Crystal; Space group; System; Method; Result; measured
KNaPb7; P3m1, No. 156; -; PBE; density of states within about 0.2 eV of the Fermi level 0.581 states/eV per atom; -
YPd3N2I2; Cc, No. 9; (001) plane strained biaxially by -4.5%, remaining dimensions unchanged; PBE; "mean distance to the nearest neighbour 2.183 Å; shortest distance from Y to its first shell of neighbours 2.205 Å; longest distance from Y to its first shell of neighbours 2.285 Å"; -
Ba4SrSn5O15; P4/mmm, No. 123; -; r²SCAN; volume 14.0 Å³/atom; -
HfV4C3; P63/mmc; +2% uniaxial strain along [0001], other dimensions held; r²SCAN; calculated band gap 0.00 eV; -
TiTaCu2; Pmm2, No. 25; -; PBE; "density of states within about 0.2 eV of the Fermi level 0.713 states/eV per atom; mean Fermi velocity 3.529 10⁵ m/s"; -
Cu2InGaO4; P2/m, No. 10; uniaxial ε_[100] = -3%, ε⊥ = 0; PET-MAD-S 1.6 (machine-learned potential); "energy relative to the unstrained cell 7.893 meV/atom; uniaxial stress, positive in tension -7.087 GPa"; -
cubic BaTiO3; Pm-3m; -1.6% biaxial strain in the (001) plane; PBE; "density 6.039 g/cm³; mean distance to the nearest neighbour 2.158 Å; shortest distance from O to its first shell of neighbours 1.982 Å; longest distance from O to its first shell of neighbours 2.039 Å; strain normal to the (001) plane 1.223 %"; unstrained BaTiO3 (cubic perovskite, Pm-3m): density 6 g/cm³ (approximate)
Ga2TeSe; -; ultrathin sheet; PET-OMAD-S+D3(BJ) (machine-learned potential); formation energy -0.27 eV/atom; -
AgTe3; Im-3m, No. 229; ε_[111] = -1.5%, uniaxial; revPBE+D3(BJ); calculated band gap 0.00 eV; unstrained AgTe3 (phase not stated): band gap 0 eV (a metal, no gap)
HfSiCSn; R3m, No. 160; -; r²SCAN+rVV10; "density of states within about 0.2 eV of the Fermi level 0.512 states/eV per atom; mean Fermi velocity 3.648 10⁵ m/s"; -
Sm3Cr4Ge2Si2; Immm, No. 71; -; PBE; "lattice constant a 4.336 Å; lattice constant b 6.768 Å; lattice constant c 14.15 Å"; -
Li2AsBiO6; R3, No. 146; -; PBEsol; mean electron effective mass 0.48 m_e; -